Task: estimate the harmonic transition-state theory on optB88-vdW//rev-vdW-DF2 result for the reaction NH3* → NH2* + H* on Si-terminated PtSi(011) (axes b < a < c) (remark: the same calculation in rev-vdW-DF2 missed its lab check on barriers).
Answer: log10 of the forward rate constant in s⁻¹ (200 °C) 5.0, log10 of the forward rate constant in s⁻¹ (300 °C) 6.3, log10 of the forward rate constant in s⁻¹ (400 °C) 7.2, log10 of the backward rate constant in s⁻¹ (300 °C, per site at unit coverages) -1.1 and log10 of the reaction probability per collision from the gas (300 °C) -0.4

Q: What does ωB97X-D3(BJ) give for gaseous CH3N(CH3)Si(CH3)2SiH2CH3?
A: The dipole moment is 1.18 D.

Task: estimate the rev-vdW-DF2 result for SiF3 adsorbed on Si-terminated tetragonal MoSi2(112) precovered with 7.3 Si per nm² (1.24 nm² cell) (remark: the surface itself rearranges; the layer rearranges into a lower form than its reference; the search may have missed a lower arrangement of the layer).
Answer: shortest bond from adsorbate Si to surface Si 2.33 Å and F-Si bond length within the adsorbate 1.60 Å

Q: What does ωB97M-V//ωB97X-D3(BJ) give for the gas-phase dissociative ionization e⁻ + SnH2F → SnH2 + F⁺ + 2 e⁻ (remark: not checked against measurements)?
A: The thermochemical threshold energy at 0 K is 21.30 eV.

Task: estimate the DFT (r2SCAN) result for the γ-line for a rigid shift of 1/2[110] on the (001) plane of Au-Al compound AuAl<sub>2</sub> (Fm-3m, no. 225) (between atomic planes 1.50 Å apart).
Answer: slip vector length 4.251 Å

Task: estimate the DFT (r2SCAN) result for the lithium niobium oxide LiNbO<sub>3</sub> (R3c, no. 161) (LiNbO3-type structure, in uniaxial strain normal to (0001), lateral lattice held) (remark: past the first instability in r2SCAN).
Answer: stiffness of the softest long-wavelength acoustic wave (at 12% tensile strain) -13.3 GPa and stiffness of the softest long-wavelength acoustic wave (at 15% tensile strain) -25.0 GPa

Q: What does binary-encounter-Bethe (BEB) theory on Hartree-Fock orbitals with an ωB97M-V threshold give for gaseous c-C4F6 (name: hexafluorocyclobutene) (remark: not checked against measurements)?
A: The total electron-impact ionization cross section at 12 eV is 0.0358 Å², the total electron-impact ionization cross section at 15 eV is 0.285 Å², the total electron-impact ionization cross section at 20 eV is 0.997 Å², the total electron-impact ionization cross section at 30 eV is 3.94 Å², the total electron-impact ionization cross section at 50 eV is 7.86 Å² and the total electron-impact ionization cross section at 70 eV is 9.68 Å².

Task: estimate the DLPNO-CCSD(T)/CBS//B3LYP-D4 plus ωB97M-V/SMD solvation result for the Si–H cleavage reaction of Si(OH)<sub>2</sub>F-H with HF<sub>2</sub>⁻ in water (3 further explicit waters, etchant at 1 mol/L, associative path) (remark: this method missed its lab check).
Answer: Gibbs energy barrier at 25 °C (largest rise from the reactants or any minimum reached first) 59.2 kJ/mol and log10 of the Eyring rate per bond in s⁻¹ (25 °C, 1 mol/L of etchant) 2.4

Task: estimate the r²SCAN+rVV10 result for orthorhombic Pca2₁ HfO<sub>2</sub> ((011) film at 0% biaxial strain, uniform polarization reversal with the polar and spacer layers swapping roles).
Answer: volume per cation site (at the transition state) 33.26 Å³ and calculated band gap (at the transition state) 5.29 eV

Task: estimate the ωB97X-D3(BJ) result for gaseous CFClBrI⁺ (doublet, cation of: bromochlorofluoroiodomethane).
Answer: Br-C-I angle 90 degrees, Cl-C-F angle 113 degrees, Cl-C-I angle 115 degrees and F-C-I angle 111 degrees

Q: What does PBE0-D3(BJ) give for the gas-phase reaction TaO(NEt2)3 → TaO(NEt2)2 + NEt2?
A: The Ta-N distance to the leaving ligand in the reactant is 1.994 Å, the total Wiberg-Mayer bond order to the leaving ligand is 0.95, the relaxed force constant of the bond that breaks is 332 N/m, the Bader charge on the leaving ligand in the reactant is -0.53 e and the electronic dissociation energy to unrelaxed fragments is 416 kJ/mol.

Q: What does LAK + Boltzmann transport with a constant mean free path give for Mg3Ir (P63/mmc) (r2SCAN structure) (remark: the same calculation in r2SCAN missed its lab check)?
A: The apparent carrier density from the size of the mean Hall coefficient at 295 K is 5.18 ×10²² cm⁻³ and the Hall mobility at 295 K per nm of mean free path is 0.784 cm²/(V s).

Q: What does r²SCAN with HSE06 band edges give for Zr<sub>Al</sub> in ordered Sc<sub>0.125</sub>Al<sub>0.875</sub>N (Cm, no. 8) (an ordered alloy, on the 2a site with 4 N neighbours at a mean 1.91 Å, in the growth that favours it most, with chemical potentials relative to the elements of -3.32 eV for Zr and -2.23 eV for Al) (remark: the host itself is unstable; the chemical potentials are unsure; not checked against measurements)?
A: The formation energy with Fermi level at valence band top (charge +1) is -1.41 eV, the formation energy with Fermi level at valence band top (charge 0) is 2.91 eV, the formation energy with Fermi level at valence band top (charge -1) is 7.73 eV, the formation energy with Fermi level at valence band top (charge -2) is 13.23 eV, the formation energy with Fermi level at valence band top (charge -3) is 19.27 eV and the formation energy with Fermi level in mid gap is 1.27 eV.

Q: What does PBE0-D3(BJ) give for gaseous Ba(OMe)2?
A: The Ba-O distance (centre to ligand) is 2.252 Å, the intrinsic atomic orbital charge on the central Ba is 1.95 e and the Bader charge on the central Ba is 1.59 e.

Q: What does r²SCAN+rVV10 give for coherently strained Os on Ti(0001)?
A: The biaxial misfit strain (positive if stretched) (against its own hcp (0001)) is 7.2 %.

Task: estimate the PBE0-D3(BJ) result for gaseous ZrF4(NH3).
Answer: dipole moment 5.31 D, HOMO energy -10.27 eV, calculated HOMO-LUMO gap 9.40 eV, zero-point energy 121.8 kJ/mol, standard entropy at 298 K 389 J/(mol K) and harmonic wavenumber of the strongest infrared band 653 cm-1

Q: What does ωB97M-V//ωB97X-D3(BJ) give for the gas-phase dissociation HSCH2CH2SH⁺ → CH2SH⁺ + CH2SH (parent molecule: 1,2-ethanedithiol) (remark: not checked against measurements)?
A: The dissociation energy at 0 K is 2.24 eV.

Q: What does DFT (LDA) give for polar o-Hf<sub>0.5</sub>Zr<sub>0.5</sub>O<sub>2</sub> with 6.25% of the cations replaced by Gd and 1.56% of the O sites left vacant as compensation ((111) film at +3% biaxial strain, one quasi-random Hf15Zr15Gd2O63 cell, lowest unconstrained path found for polarization reversal in 32 formula units) (remark: not checked against measurements)?
A: The switching barrier is 10.2 meV per formula unit.

Q: What does scalar-relativistic CCSD(T) give for a neutral Si atom interacting with a neutral Pd atom in vacuum (lowest electronic state found, relative to the separate atoms) (remark: not checked against measurements; less sure, as one determinant describes the pair poorly)?
A: The interaction energy (0.8 Å apart) is 261.9 eV.

Task: estimate the binary-encounter-Bethe (BEB) theory on Hartree-Fock orbitals with an ωB97M-V threshold result for gaseous ZnCl(NEt2) (name: chloro(diethylamido)zinc) (remark: not checked against measurements).
Answer: electron-impact ionization rate coefficient (Maxwellian electrons, kT = 2 eV) 5.5e-16 m³/s, electron-impact ionization rate coefficient (Maxwellian electrons, kT = 3 eV) 3.8e-15 m³/s, electron-impact ionization rate coefficient (Maxwellian electrons, kT = 5 eV) 2.3e-14 m³/s and electron-impact ionization rate coefficient (Maxwellian electrons, kT = 10 eV) 1.2e-13 m³/s

Task: estimate the r²SCAN + Kubo-Greenwood on PBEsol geometries result for randomly placed interstitial N atoms in TiSi2 (Fddd) (2.9 per 100 lattice sites, atoms at rest, averaged over directions) (remark: not checked against measurements).
Answer: residual resistivity 44.0 μΩ cm and residual resistivity per defect concentration 15 μΩ cm per % of sites

Q: What does PBEsol (partly with r²SCAN force constants) + T-matrix and Boltzmann transport give for W<sub>Si</sub> in zincblende Ge<sub>0.5</sub>Si<sub>0.5</sub> (ordered model, neutral, 2 unpaired electrons, 1e20 defects/cm³) (remark: the same calculation in r2SCAN missed its lab check; leaves out scattering by the defect's spin or reorientation; from a small supercell, whose images affect the defect strongly; the real, disordered material conducts heat much less well)?
A: The lattice thermal conductivity at 200 K is 44.8 W/(m K), the lattice thermal conductivity at 400 K is 26.9 W/(m K) and the lattice thermal conductivity at 600 K is 20.2 W/(m K).

Task: estimate the detailed balance with unit sticking on r²SCAN+rVV10//rev-vdW-DF2 result for CpH adsorbed on Si-terminated HfSi(210) (axes b < c < a) (remark: the same calculation in rev-vdW-DF2 missed its lab check on binding energies).
Answer: log10 of the desorption rate constant in s⁻¹ (200 °C) 5.1, log10 of the desorption rate constant in s⁻¹ (300 °C) 7.3 and log10 of the desorption rate constant in s⁻¹ (400 °C) 8.8

Q: What does HSE06 (partly with r²SCAN force constants) + T-matrix and Boltzmann transport give for S<sub>O</sub> in c-In<sub>2</sub>O<sub>3</sub> (neutral, 1e20 defects/cm³) (remark: the same calculation in r2SCAN missed its lab check)?
A: The mean phonon-defect scattering rate from the mass change alone (0.5 THz) is 0.00028 ns⁻¹, the mean phonon-defect scattering rate from the mass change alone (1 THz) is 0.0044 ns⁻¹, the mean phonon-defect scattering rate from the mass change alone (1.5 THz) is 0.022 ns⁻¹, the mean phonon-defect scattering rate from the mass change alone (2 THz) is 0.069 ns⁻¹, the mean phonon-defect scattering rate from the mass change alone (3 THz) is 0.27 ns⁻¹ and the mean phonon-defect scattering rate from the mass change alone (4 THz) is 0.34 ns⁻¹.

Q: What does DFT (r2SCAN) give for a Si dangling bond (backed by two Si and one O) near the interface of HfO2/SiO2 on Si(001) (0.5 Å into the Si from interface 4, the lower (001) face of Si against SiO2, total charge 0, reaction: among the atoms of Si-H + HF, a step that breaks Si-H, O-H and Hf-F and forms Si-F, Hf-H and H-H) (remark: one path at one site in one model; a more direct path may be much lower; the start differs between HSE06 and r2SCAN; only H's modes are counted; not checked against measurements)?
A: The zero-point correction to the forward barrier (with hydrogen) is -0.141 eV, the zero-point correction to the forward barrier (with deuterium) is -0.100 eV, the zero-point correction to the reverse barrier (with hydrogen) is -0.018 eV, the zero-point correction to the reverse barrier (with deuterium) is -0.013 eV, the zero-point correction to the reaction energy (with hydrogen) is -0.123 eV and the zero-point correction to the reaction energy (with deuterium) is -0.087 eV.

Q: What does DFT-PBEsol give for the band of the bend of NH bonded to two Si (one mode per cell) at the reacting site before the step N-MoF5* + N2H4 → N-MoF4(NHNH2)* + HF (earlier: MoF6 binds at N-H and loses F as HF; one surface proton had also moved) on β-Si3N4(0001) with 6.0 NH2 and 6.0 NH per nm² (1.5 nm² cell) (remark: not checked against measurements; rough, from few k-points)?
A: The infrared intensity (per cell, summed over both in-plane directions) is 210 km/mol.

Q: What does ωB97M-V//ωB97X-D3(BJ) give for the gas-phase dissociative ionization e⁻ + MnMe(CO)2 → MnMe(CO) + CO⁺ + 2 e⁻ (remark: not checked against measurements; a structure keeps a stray imaginary mode)?
A: The thermochemical threshold energy at 0 K is 14.76 eV.

Task: estimate the DFT (r2SCAN) result for an N DB with two Si back bonds near the Si<sub>3</sub>N<sub>4</sub>/Al<sub>0.25</sub>Ga<sub>0.75</sub>N interfaces on the polar faces (5.2 Å into the amorphous Si3N4 from interface 1, the metal face, (0001), of Al0.25Ga0.75N against Si3N4, total charge 0, reaction: N• + H2 → N-H + H) (remark: one path at one site in one model; only H's modes are counted; not checked against measurements).
Answer: zero-point correction to the forward barrier (with hydrogen) -0.102 eV, zero-point correction to the forward barrier (with deuterium) -0.072 eV, zero-point correction to the reverse barrier (with hydrogen) -0.084 eV, zero-point correction to the reverse barrier (with deuterium) -0.059 eV, zero-point correction to the reaction energy (with hydrogen) -0.019 eV and zero-point correction to the reaction energy (with deuterium) -0.013 eV

Task: estimate the DFT (r2SCAN) result for the (21-32) twin boundary of HCP Ru.
Answer: shortest Ru-Ru distance 2.45 Å

Task: estimate the DFT (r2SCAN) result for hydrogen trapped by the niobium vacancy in Nb-Al compound NbAl<sub>3</sub> (I4/mmm, no. 139) (H next to 4 Al).
Answer: shortest H-Al distance 2.02 Å and distance of H from the nearest ideal Nb site (a vacated one) 1.68 Å

Task: estimate the r²SCAN+rVV10 result for aniline adsorbed on bare TiN(111), ending in Ti (coverage 1.08 per nm², intact) (remark: this method missed its lab check; the slab's magnetism is unchecked; the slab's magnetism is probably much exaggerated).
Answer: adsorption energy (negative if bound) -4.36 eV

Q: What does DFT (r2SCAN) give for Ti<sub>Al</sub> in Al-Zr compound Al<sub>3</sub>Zr (I4/mmm, no. 139) (the 4c Al site, D023 structure) (remark: not checked against measurements; it's magnetic in only some functionals)?
A: The formation energy relative to that of Ti's most stable site (extreme Al-rich limit, where a native defect costs no energy) is 3.70 eV, the formation energy relative to that of Ti's most stable site (extreme Zr-rich limit, where a native defect costs no energy) is 0.71 eV and the formation energy relative to that of Ti's most stable site (chemical potentials midway between their two extremes) is 1.83 eV.